## gaseous LaCl2(OMe), name: dichloro(methoxo)lanthanum
ωB97X-D3(BJ) results
La-Cl distance (center to ligand): 2.622 Å
La-O distance: 2.133 Å
Cl-La-Cl angle: 121 degrees
smallest Cl-La-O angle: 115 degrees
largest Cl-La-O angle: 116 degrees